compound & symmetry & system & theory & maximum spin magnetic moment on a single atom [μB] \\
\hline
AlGaCu$_{2}$S$_{4}$ & I-4, tetragonal & neutral copper-site vacancy (VCu) (site 1 of 2), +2.25% biaxial strain in the (001) plane, 32-atom supercell & PBE+D3(BJ) & 0.084 \\